Simulation summary

Crystal & Space group & System & Method & Remark & Result \\
\hline
triclinic Bi₄Sb₂S₂Te₇ & P1 & - & TASK & - & hole conductivity effective mass (directional harmonic mean) 0.170 m_0 \\
tetragonal Ta₅Mo₃ & P4/mmm & V_Ta[0] (site 3 of 3), 32-atom supercell, Mo-rich conditions & DFT (r2SCAN) & - & E_form 4.14 eV \\
Nb6Mn7 & R-3m & - & DFT (r2SCAN) & - & C33 355.6 GPa; C44 59.10 GPa; isotropic Poisson ratio (VRH) 0.369; polycrystalline longitudinal elastic wave velocity v_l 6.191 km s⁻¹; v_t (polycrystal) 2.822 km s⁻¹; θ_D^el 393.6 K \\
tetragonal Hf₂FeIn(1 1 0) surface & P4/mmm & t_film = 8.6 Å & mBEEF & doubtful: it includes the strain energy of another functional's geometry & E_surf 1.52 J/m² \\
CoNi3Cu4 & P4mm & Li substituting for Cu (site 2 of 3), 1 in 16 & DFT (r2SCAN) & - & unit-cell parameter a 3.518 Å; lattice constant c 7.115 Å; mean dopant-site bond length (CN = 12) 2.514 Å; volume change per atom -0.026 % \\
orthorhombic NbRhNi₂(1 0 0) surface & Pmmn & t_film = 8.5 Å & SOGGA & - & DOS within ~0.2 eV of E_F 0.904 states/eV per atom \\
hexagonal V₄InC₂Sb & P-6m2 & Ta_V (site 2 of 2), 1 out of 16 & hybrid DFT (HSE06) & - & DOS within ~0.4 eV of E_F 0.470 states/eV per atom \\
hexagonal SrMg₆Zn₄ & P-6m2 & V_Zn[0] (8-fold site), 33-atom cell, chemical potentials of the pure elements & DFT (r2SCAN) & - & E_form 1.11 eV \\
orthorhombic Ti₂RuNiGe₂ & Pmn2₁ & In_Ge (next to 1 Ni, 3 Ru and 5 Ti), 1 out of 8 & OFR2 & doubtful: it includes the strain energy of another functional's geometry & substitution energy E_sub 2.11 eV \\
tetragonal Ag₂Cu₃(1 0 1) surface & P4/mmm & t_film = 8.3 Å & MACE-MPA-0 (machine-learned potential) & - & E_surf 1.12 J/m² \\
monoclinic Ti₃PtSi₄ & Pm & V_Pt[0], 32-atom cell, chemical potentials of the pure elements & vdW-DF & doubtful: it includes the strain energy of another functional's geometry & E_form 0.84 eV \\
tetragonal MoNi₉Al₂ & P4/mmm & - & DFT (PBEsol) & - & E_form -0.35 eV per atom \\
Ba2NiPtO6 & P3m1 & - & hybrid DFT (HSE06) & doubtful: it includes the strain energy of another functional's geometry & mixing energy relative to BaNiO₃ and BaPtO₃ in the P63mc structure 7.002 meV per atom \\
Sc4Co6InGa & P-3m1 & - & rev-vdW-DF2 & doubtful: it includes the strain energy of another functional's geometry & mixing energy relative to Sc₂Co₃Ga and Sc₂Co₃In in the P63/mmc structure 6.409 meV per atom \\
tetragonal NaAlSe₂(1 0 0) surface & I4/mcm & t_film = 15.1 Å & hybrid DFT (HSE06) & - & E_vac − E_CBM 3.45 eV \\
K2SrZn2S4 & C2/m & (010) surface, 4.0 Å film & DFT (r2SCAN) & - & theoretical bandgap energy 3.01 eV \\
cubic K₂LaO₆At & Fm-3m & - & hybrid DFT (HSE06) & - & theoretical bandgap energy 2.66 eV \\
monoclinic Hf₂NiP(0 1 0) surface & P2₁/m & t_film = 5.3 Å & DFT (PBEsol) & - & E_surf 2.42 J/m² \\
monoclinic La₄GaSb(1 0 0) surface & C2/c & t_film = 12.3 Å & HISS & doubtful: it includes the strain energy of another functional's geometry & E_surf 1.05 J/m² \\
hexagonal GdCd₂ & P6/mmm & Lu_Gd, 8.33% Lu substitution & DFT (PBEsol) & - & DOS within ~0.4 eV of E_F 1.324 states/eV per atom; spin polarisation of the electronic states near the Fermi level -43.60 %; net μ_spin per cell 81.59 μ_B; largest on-site spin moment 7.225 μ_B \\
L12 ScAl3 & Pm-3m & - & DFT (LDA) & - & DOS within ~0.4 eV of E_F 0.331 states/eV per atom \\
orthorhombic V₄MoSn & Amm2 & - & DFT (PBEsol) & - & E_form -0.07 eV per atom \\
Mg2NiS3O & Amm2 & - & DFT (r2SCAN) & - & V/N 16.0 A^3/atom \\
tetragonal Ti₂C & I4₁/amd & O_C, 1 out of 8 & hybrid DFT (HSE06) & - & substitution energy E_sub -3.01 eV \\